formula, space group, case, functional, remark, result
NaLaNi2O4, Amm2, "(010) surface, 9.1 Å film", GGA-PBE, -, "near-Fermi-level density of states (DOS, window half-width ≈ 0.2 eV) 0.355 states/eV per atom; spin polarisation in the vicinity of the Fermi level -22.84 %; maximum atom-resolved spin moment 0.537 Bohr magnetons"
FeCoNi, Imm2, "(010) surface plane, thickness t = 7.0 Å", GGA-PBEsol, -, "near-Fermi-level density of states (DOS, window half-width ≈ 0.2 eV) 1.187 states/eV per atom; spin polarisation in the vicinity of the Fermi level -70.29 %; maximum atom-resolved spin moment 2.818 Bohr magnetons"
TiNbRu2, Fm-3m, -, LDA, doubtful, "near-Fermi-level density of states (DOS, window half-width ≈ 0.2 eV) 0.863 states/eV per atom"
monoclinic titanium monoxide, -, "(100) surface plane, thickness t = 16.7 Å", r²SCAN, -, "near-Fermi-level density of states (DOS, window half-width ≈ 0.2 eV) 0.499 states/eV per atom"
Ta2WSi6, C222, -, GGA-PBEsol, -, "near-Fermi-level density of states (DOS, window half-width ≈ 0.2 eV) 0.288 states/eV per atom"
NbWS4, Cm, "two-dimensional structure, layer count 2", RPBE, -, "near-Fermi-level density of states (DOS, window half-width ≈ 0.2 eV) 0.450 states/eV per atom"
HfTi5N6, C2/m, "(100) surface plane, thickness t = 9.0 Å", GGA-PBEsol, -, "near-Fermi-level density of states (DOS, window half-width ≈ 0.2 eV) 0.368 states/eV per atom"
Co4Pd3, -, "(100)-oriented film, thickness ≈ 10 Å, indexed as {211} in the underlying cubic cell, Ir substituted for the outermost Pd", GGA-PBEsol, -, "near-Fermi-level density of states (DOS, window half-width ≈ 0.2 eV) 1.104 states/eV per atom; spin polarisation in the vicinity of the Fermi level -52.60 %; maximum atom-resolved spin moment 1.903 Bohr magnetons"
CaF2-type cobalt disilicide, -, "(110) surface plane, thickness t = 5.6 Å", PW91, -, "near-Fermi-level density of states (DOS, window half-width ≈ 0.2 eV) 0.477 states/eV per atom"
TaW6, Fmmm, "(010) surface plane, thickness t = 9.0 Å", GGA-PBEsol, -, "near-Fermi-level density of states (DOS, window half-width ≈ 0.2 eV) 0.736 states/eV per atom"
Sc2In, P63/mmc, -, GGA-PBE, -, "near-Fermi-level density of states (DOS, window half-width ≈ 0.2 eV) 1.375 states/eV per atom"
Cu3Sn, -, "(0001)-oriented film, approximately 9 Å thick, with Rh on the outermost Sn sites", LDA, doubtful, "near-Fermi-level density of states (DOS, window half-width ≈ 0.2 eV) 0.354 states/eV per atom"
AlCu, C2/m, "(100) surface plane, thickness t = 11.3 Å", r²SCAN, doubtful, "near-Fermi-level density of states (DOS, window half-width ≈ 0.2 eV) 0.353 states/eV per atom"
Ni3Sn, Pmmn, -, r²SCAN, doubtful, "near-Fermi-level density of states (DOS, window half-width ≈ 0.2 eV) 0.611 states/eV per atom"
NiAgCu2, I-4m2, "(100) surface plane, thickness t = 5.5 Å", r²SCAN, -, "near-Fermi-level density of states (DOS, window half-width ≈ 0.2 eV) 0.624 states/eV per atom"
IrPt, Pmmn, "(010) surface plane, thickness t = 11.6 Å", GGA-PBE, -, "near-Fermi-level density of states (DOS, window half-width ≈ 0.2 eV) 1.429 states/eV per atom"
ZrN, P63/mmc, "(10-10) surface, 13.8 Å film", GGA-PBE, -, "near-Fermi-level density of states (DOS, window half-width ≈ 0.2 eV) 0.377 states/eV per atom"
LaFe2P2, -, "(101) film, about 7 Å thick (on the ordered crystal's own axes), with N for the outermost P", GGA-PBEsol, -, "near-Fermi-level density of states (DOS, window half-width ≈ 0.2 eV) 0.909 states/eV per atom; spin polarisation in the vicinity of the Fermi level -8.27 %; maximum atom-resolved spin moment 0.655 Bohr magnetons"
Nb2AlC MAX phase, P63/mmc, "(10-10) surface plane, thickness t = 5.4 Å", GGA-PBE, doubtful, "near-Fermi-level density of states (DOS, window half-width ≈ 0.2 eV) 0.562 states/eV per atom"
TiNiSi2, Pmn21, "(100) surface plane, thickness t = 3.8 Å", LDA, -, "near-Fermi-level density of states (DOS, window half-width ≈ 0.2 eV) 0.560 states/eV per atom"
Pt3Au2Cu, C2/m, "(100) surface plane, thickness t = 4.2 Å", GGA-PBEsol, doubtful, "near-Fermi-level density of states (DOS, window half-width ≈ 0.2 eV) 0.943 states/eV per atom"
ZrNi, -, "(001)-oriented film, approximately 8 Å thick, with Si on the outermost Ni sites", GGA-PBE, -, "near-Fermi-level density of states (DOS, window half-width ≈ 0.2 eV) 1.068 states/eV per atom"
Fe2CoPd, P4/mmm, "(110) surface plane, thickness t = 7.6 Å", GGA-PBE, -, "near-Fermi-level density of states (DOS, window half-width ≈ 0.2 eV) 0.842 states/eV per atom; maximum atom-resolved spin moment 3.091 Bohr magnetons"
orthorhombic platinum silicide, Pnma, "(001) surface plane, thickness t = 11.8 Å", GGA-PBEsol, -, "near-Fermi-level density of states (DOS, window half-width ≈ 0.2 eV) 0.280 states/eV per atom"
Ta2WRu, P4/mmm, "(110) surface, 11.2 Å film", WC, -, "near-Fermi-level density of states (DOS, window half-width ≈ 0.2 eV) 0.753 states/eV per atom"
cobalt monophosphide, -, "(100)-oriented film, approximately 8 Å thick, with B on the outermost P sites", WC, -, "near-Fermi-level density of states (DOS, window half-width ≈ 0.2 eV) 0.630 states/eV per atom"
ordered W0.5Mo0.5, Cmmm, "(010) surface plane, thickness t = 6.7 Å", GGA-PBE, doubtful, "near-Fermi-level density of states (DOS, window half-width ≈ 0.2 eV) 1.082 states/eV per atom"
NiPt, -, "(100) film, about 9 Å thick ({111} on the underlying cubic axes), with Ru for the outermost Pt", BLYP, -, "near-Fermi-level density of states (DOS, window half-width ≈ 0.2 eV) 1.695 states/eV per atom; spin polarisation in the vicinity of the Fermi level -24.49 %; maximum atom-resolved spin moment 0.914 Bohr magnetons"
PtNiAl3, P3m1, "(11-20) surface plane, thickness t = 8.3 Å", LDA, -, "near-Fermi-level density of states (DOS, window half-width ≈ 0.2 eV) 0.347 states/eV per atom"
RhPt, P4/mmm, "(101) surface plane, thickness t = 11.3 Å", r2SCAN+SOC, -, "near-Fermi-level density of states (DOS, window half-width ≈ 0.2 eV) 1.690 states/eV per atom"
NbWMo2S8, Cm, "two-dimensional structure, layer count 2", PBE+D3(BJ), -, "near-Fermi-level density of states (DOS, window half-width ≈ 0.2 eV) 0.328 states/eV per atom"
C49 titanium disilicide, -, "(001) surface plane, thickness t = 8.9 Å", BLYP, -, "near-Fermi-level density of states (DOS, window half-width ≈ 0.2 eV) 0.368 states/eV per atom"